DFT results

At the r2SCAN level, orthorhombic La2MgCo2 (Immm, No. 71) shows a states at the Fermi level of 0.48 per eV per atom.
According to r2SCAN, orthorhombic Sr2MgZn2 (Immm, No. 71) has a states at the Fermi level of 0.51 per eV per atom.
According to r2SCAN, tetragonal Ta4Rh5 (I4/mmm, No. 139) has a states at the Fermi level of 0.79 per eV per atom.
At the r2SCAN+rVV10 level, tetragonal BaAg2BiSb (P4/nmm, No. 129) shows a states at the Fermi level of 0.29 per eV per atom.